Computed values

crystal; symmetry; theory; result
C16H8BrClF3NO; No. 2; r2SCAN+rVV10; "Bader partial charge averaged over C sites 0.25 e; Bader partial charge averaged over H sites 0.08 e; Bader partial charge averaged over O sites -1.13 e; Bader partial charge averaged over N sites -1.23 e; Bader partial charge averaged over Br sites 0.00 e; Bader partial charge averaged over Cl sites -0.24 e"
TiRh6Zn5; No. 65; DFT-r2SCAN; "Bader partial charge averaged over Ti sites 1.57 e; Bader partial charge averaged over Rh sites -0.61 e; Bader partial charge averaged over Zn sites 0.42 e"
Ca2LaRuC4; No. 12; DFT-r2SCAN; "Bader partial charge averaged over Ca sites 1.46 e; Bader partial charge averaged over La sites 1.40 e; Bader partial charge averaged over Ru sites -0.54 e; Bader partial charge averaged over C sites -0.95 e"
La6P2Te3Se; No. 12; r2SCAN+rVV10; "Bader partial charge averaged over La sites 1.57 e; Bader partial charge averaged over P sites -1.92 e; Bader partial charge averaged over Te sites -1.35 e; Bader partial charge averaged over Se sites -1.50 e"
Sr4Nb3VO12; No. 229; r2SCAN+U; "Bader partial charge averaged over Sr sites 1.64 e; Bader partial charge averaged over Nb sites 2.66 e; Bader partial charge averaged over V sites 1.77 e; Bader partial charge averaged over O sites -1.36 e"
Ti3NbGa2C2; No. 156; DFT-r2SCAN; "Bader partial charge averaged over Ti sites 1.52 e; Bader partial charge averaged over Nb sites 1.23 e; Bader partial charge averaged over Ga sites -0.88 e; Bader partial charge averaged over C sites -2.01 e"
Pd3Sb; No. 139; DFT-r2SCAN; "Bader partial charge averaged over Pd sites -0.21 e; Bader partial charge averaged over Sb sites 0.62 e"
SrNi2GeN; No. 63; DFT-r2SCAN; "Bader partial charge averaged over Sr sites 1.41 e; Bader partial charge averaged over Ni sites 0.09 e; Bader partial charge averaged over Ge sites -0.26 e; Bader partial charge averaged over N sites -1.32 e"